Computed values

CaPb2SnTe4 in P4/mmm was studied in r2SCAN+rVV10, where its modulus of rigidity equals 27 GPa and its elastic modulus (E) equals 67 GPa.
Within DFT (r2SCAN), LiMnTe2 in Fd-3m is found to have a modulus of rigidity of 18 GPa and an elastic modulus (E) of 47 GPa.
Within DFT (r2SCAN), BaCa2MnPHF4 in R-3m is found to have a modulus of rigidity of 31 GPa and an elastic modulus (E) of 81 GPa.
Within DFT (r2SCAN), Cr2ZnC in P6_3/mmc is found to have a modulus of rigidity of 112 GPa and an elastic modulus (E) of 270 GPa.
Within DFT (r2SCAN), barium arsenate in R-3m is found to have a modulus of rigidity of 36 GPa and an elastic modulus (E) of 94 GPa.
V2FeC2 in I4/mmm was studied in DFT (r2SCAN), where its modulus of rigidity equals 115 GPa and its elastic modulus (E) equals 296 GPa.
Within DFT (r2SCAN), MgReF6 in R-3 is found to have a modulus of rigidity of 27 GPa and an elastic modulus (E) of 58 GPa.
Within DFT (r2SCAN), Sr3La3CoPd5As6 in P31m is found to have a modulus of rigidity of 38 GPa and an elastic modulus (E) of 98 GPa.
NaFe4N4 in P1 was studied in DFT (r2SCAN), where its modulus of rigidity equals 35 GPa and its elastic modulus (E) equals 94 GPa.
Within DFT (r2SCAN), OsReCN3 in P21 is found to have a modulus of rigidity of 237 GPa and an elastic modulus (E) of 588 GPa.
Sb4Te3 in R-3m was studied in r2SCAN+rVV10, where its modulus of rigidity equals 22 GPa and its elastic modulus (E) equals 54 GPa.
Within DFT (r2SCAN), MnTcO3 in Pnma is found to have a modulus of rigidity of 82 GPa and an elastic modulus (E) of 216 GPa.
Within DFT (r2SCAN), iron monoaluminide in P4/mmm is found to have a modulus of rigidity of 58 GPa and an elastic modulus (E) of 148 GPa. Experiment gives FeAl (ordered bcc, Pm-3m) a Young's modulus of 263 GPa.
CoFe3N4 in P-43m was studied in DFT (r2SCAN), where its modulus of rigidity equals 55 GPa and its elastic modulus (E) equals 148 GPa.
tungsten dichloride dioxide in Pmc2_1 was studied in r2SCAN+U+rVV10, where its modulus of rigidity equals 19 GPa and its elastic modulus (E) equals 47 GPa.
Within DFT (r2SCAN), BaFe2S4 in Cccm is found to have a modulus of rigidity of 18 GPa and an elastic modulus (E) of 47 GPa.